Calculations on NaCl-type ScAs (-1% biaxial strain in the (001) plane) with r2SCAN yield a resistivity times mean free path, ρλ (along c) of 52.61 10⁻¹⁶ Ω m², an energy relative to the unstrained cell of 2.967 meV/atom and a mean in-plane stress, positive in tension of -2.400 GPa.

Calculations on TiRhCoAl in P4mm with PBE yield a resistivity times mean free path, ρλ (along c) of 37.92 10⁻¹⁶ Ω m².

Calculations on osmium oxide (OsO2) in P4_2/mnm with PBEsol yield a resistivity times mean free path, ρλ (along c) of 16.02 10⁻¹⁶ Ω m².

With r2SCAN, we obtain for TiMoGe in P3m1 a resistivity times mean free path, ρλ (along c) of 21.11 10⁻¹⁶ Ω m².